DFT results

compound  space group  system  method  calculated minimum direct band gap [eV]
PbSn4Te5  I4/mmm  (110) face, film thickness 9.7 Å  PBEsol  0.395